- ordered AlSb0.5As0.5 (space group Pmm2), (3+3) SL: PBE (remark: doubtful) static dielectric constant 13.1
- In3Mg3Ge2 (space group Pm): PET-MAD-S 1.6 (machine-learned potential) volume 22.2 Å³ per atom
- PtS2, sheet, two layers, parallel, S over S: r²SCAN ionization potential 6.31 eV
- NiMnSTe (space group P3m1): PBE (remark: doubtful) volume 17.7 Å³ per atom
- tin(IV) sulfide, 2D sheet, bilayer, 180° twist, S on top of S: PBE+D3(BJ) computed band gap 1.46 eV
- lead diiodide, 2D sheet, bilayer, one layer rotated by 180°, I over deeper-lying I: PBE+D3(BJ) ionization potential 6.25 eV
- NiCoRu (space group P3m1): PBE density 10.04 g/cm³, mean distance to the nearest neighbour 2.522 Å, lattice constant a 2.592 Å, lattice constant c 6.213 Å, mean distance from Ru to its 12 nearest neighbours 2.586 Å
- SbAlNAs (space group P3m1): MACE-MPA-0 (machine-learned potential) volume 20.4 Å³ per atom
- Al3PSbAs (space group Pmm2), (1+1) SL: MACE-MPA-0 (machine-learned potential) bulk modulus 74 GPa
- AlGaN2 (space group P-4m2), 3 + 3 superlattice: r²SCAN computed band gap 3.11 eV
- ordered Zn0.25Cd0.25Hg0.5S (space group P3m1), (1+1) SL: PBEsol density 6.196 g/cm³, mean distance to the nearest neighbour 2.454 Å, lattice constant a 4.046 Å, lattice constant c 13.37 Å, mean distance from Cd to its 4 nearest neighbours 2.503 Å, mean distance from Zn to its 4 nearest neighbours 2.396 Å
- BiSbSe3, 2D sheet, bilayer, 180° twist, Se on top of Se: HSE06+D3(BJ) (remark: doubtful) electron affinity 4.77 eV
- ordered Cd0.25Hg0.25Zn0.5Te (space group P3m1), (1+1) SL: LDA computed band gap 0.40 eV
- L10 NiCu (space group P4/mmm), (1+1) SL: PBE volume 11.4 Å³ per atom
- YCl, sheet, two layers, turned 180°, Cl over Cl: PBE+D3(BJ) lattice constant a 3.673 Å, mean distance to the nearest neighbour 2.759 Å, height between the outermost atoms 16.23 Å, spacing of the two layers' centres 9.867 Å
- Li2FeO2 (space group P-3m1): PBEsol density of states within about 0.4 eV of the Fermi level 0.340 states/eV per atom, spin polarisation near the Fermi level -99.99 %, largest spin moment on one atom 3.532 μB
- GeSb2Te4, sheet, two layers, turned 180°, Te over Te: rev-vdW-DF2 lattice constant a 4.238 Å, mean distance to the nearest neighbour 2.980 Å, height between the outermost atoms 26.17 Å, spacing of the two layers' centres 15.05 Å
- ordered Hf0.5Ti0.5SeTe (space group P3m1): r2SCAN+D3(BJ) formation energy -1.16 eV per atom
- Pt3Se4Te2, sheet: PBE+D3(BJ) formation energy -0.30 eV per atom
- vanadium(IV) telluride, 2D sheet, bilayer, 0° twist, Te atop V: PBE+D3(BJ) work function 4.55 eV
- ordered Al0.5Ga0.5P0.75As0.25 (space group Pm), (2+2) SL: HSE06@PBE computed band gap 2.05 eV
- PtSTe (space group P3m1): rSCAN computed band gap 0.00 eV
- ZnPdTiHf (space group P4mm), (1+1) SL: LDA density of states within about 0.4 eV of the Fermi level 0.934 states/eV per atom
- wurtzite GaSb (space group P63mc): WC (remark: doubtful: it includes the strain energy of another functional's geometry) formation energy -0.12 eV per atom [expt.: GaSb (F-43m): formation enthalpy = -41.8 kJ/mol, or -0.217 eV/atom (298 K)]
- Sn2Ge2SSeTe2 (space group Pm), 4 + 4 superlattice: r2SCAN+rVV10 density 5.649 g/cm³, mean distance to the nearest neighbour 2.687 Å, lattice constant a 4.711 Å, lattice constant b 4.071 Å, lattice constant c 22.95 Å, β of the conventional cell 90.40 °
- ordered Hf1.5Zr1.5CN (space group R3), (1+1) SL: PBEsol (remark: doubtful) lattice constant c 15.70 Å
- YLaBr6 (space group P-6): PBEsol hole mass (harmonic mean over directions) 0.822 m_e
- ordered GaSe0.5S0.5, 2D sheet, two monolayers stacked with a 180° twist, sulfur over hollow sites: LDA (remark: doubtful) ionization potential 5.60 eV
- chromium mononitride (space group P63/mmc): WC density of states within about 0.4 eV of the Fermi level 0.594 states/eV per atom
- ordered Ta2Mo0.5W0.5Co (space group P4/mmm), (1+1) SL: MACE-MPA-0 (machine-learned potential) formation energy -0.11 eV per atom
- indium(II) sulfide, 2D sheet, bilayer, 180° twist, S on top of In: HSE06@PBE computed band gap 2.12 eV
- ordered GaTe0.5Se0.5, 2D sheet, two monolayers stacked with a 180° twist, tellurium over hollow sites: PBE+D3(BJ) lattice constant a 3.938 Å, mean distance to the nearest neighbour 2.518 Å, height between the outermost atoms 12.95 Å, spacing of the two layers' centres 8.044 Å